r2SCAN-D4//ωB97X-D3(BJ) predicts that the electron-attachment-induced fragmentation of vapor-phase CF3I into CF3⁻ and neutral I (remark: not checked against measurements) has an Eth (thermochemical, 0 K) of 0.68 eV. r2SCAN-D4//ωB97X-D3(BJ) predicts that the gas-phase ion-pair formation e⁻ + GaMe2(O2CH) → GaMe(O2CH)⁺ + CH3⁻ + e⁻ (remark: not checked against measurements) has an Eth (thermochemical, 0 K) of 10.01 eV. r2SCAN-D4//ωB97X-D3(BJ) predicts that the gas-phase dissociative electron attachment e⁻ + Ir(Me-amd)(cod) → Ir(cod) + Me-amd⁻ (Me-amd: N,N'-dimethylacetamidinato, cod: 1,5-cyclooctadiene) (remark: not checked against measurements) has an Eth (thermochemical, 0 K) of 3.11 eV. PBE0-D3(BJ)//ωB97X-D3(BJ) gives the gas-phase dissociative ionization e⁻ + SiFBr → SiF + Br⁺ + 2 e⁻ (remark: not checked against measurements) an Eth (thermochemical, 0 K) of 15.66 eV. ωB97M-V//ωB97X-D3(BJ) predicts that C⁺ fragment ion production via e⁻ + HNC → NH + C⁺ + 2e⁻ in the gas phase (parent molecule: hydrogen isocyanide) has an Eth (thermochemical, 0 K) of 20.44 eV. B2GP-PLYP-D3(BJ)//ωB97X-D3(BJ) gives the gas-phase dissociative electron attachment e⁻ + AsCl2(NCO) → AsCl2⁻ + NCO (remark: not checked against measurements; a ground state's spin is unsure) an Eth (thermochemical, 0 K) of 1.65 eV. PBE0-D3(BJ)//ωB97X-D3(BJ) predicts that the gas-phase ion-pair formation e⁻ + (SiMe2O)3 → C6H17O3Si3⁺ (SMILES [CH2][Si]1(C)O[Si](C)(C)O[Si](C)(C)O1) (rearranged) + H⁻ + e⁻ (parent molecule: hexamethylcyclotrisiloxane) (remark: not checked against measurements) has an Eth (thermochemical, 0 K) of 9.71 eV. B2GP-PLYP-D3(BJ)//ωB97X-D3(BJ) predicts that the gas-phase dissociative electron attachment e⁻ + Zn(SiCl3)Cl → Zn(SiCl3)⁻ + Cl (remark: not checked against measurements) has an Eth (thermochemical, 0 K) of 2.03 eV. CCSD(T)//ωB97X-D3(BJ) predicts that the electron-attachment-induced fragmentation of vapor-phase SiCl3(NCO) into SiCl2(NCO)⁻ and neutral Cl (remark: not checked against measurements) has an Eth (thermochemical, 0 K) of 1.84 eV. CCSD(T)//ωB97X-D3(BJ) predicts that the OH⁺ + SnO(OH) + 2e⁻ fragmentation channel of gas-phase SnO(OH)2 under electron impact (remark: not checked against measurements) has an Eth (thermochemical, 0 K) of 16.06 eV. PBE0-D3(BJ)//ωB97X-D3(BJ) predicts that I⁻ production by DEA to gas-phase CrO2I2 with CrO2I as the neutral fragment (remark: not checked against measurements; the double hybrid and the other functionals disagree) has an Eth (thermochemical, 0 K) of -1.17 eV. r2SCAN-D4//ωB97X-D3(BJ) predicts that the gas-phase ion-pair formation e⁻ + SiH3(OtBu) → SiH2(OtBu)⁺ + H⁻ + e⁻ (remark: not checked against measurements) has an Eth (thermochemical, 0 K) of 9.81 eV. PBE0-D3(BJ)//ωB97X-D3(BJ) predicts that the gas-phase dissociative electron attachment e⁻ + BH2(NEtMe) → BH(NEtMe)⁻ + H (remark: not checked against measurements) has an Eth (thermochemical, 0 K) of 4.54 eV. CCSD(T)//ωB97X-D3(BJ) predicts that F⁺ fragment ion production via e⁻ + WF3 → WF2 + F⁺ + 2e⁻ in the gas phase (remark: not checked against measurements; a ground state's spin is unsure) has an Eth (thermochemical, 0 K) of 22.53 eV. B2GP-PLYP-D3(BJ)//ωB97X-D3(BJ) predicts that the gas-phase dissociative electron attachment e⁻ + AsH2Ph → AsH2⁻ + Ph (remark: not checked against measurements) has an Eth (thermochemical, 0 K) of 2.02 eV. r2SCAN-D4//ωB97X-D3(BJ) gives the gas-phase dissociative electron attachment e⁻ + InMe3(thf) → InMe2(thf) + CH3⁻ (thf: tetrahydrofuran) (remark: not checked against measurements) an Eth (thermochemical, 0 K) of 2.67 eV.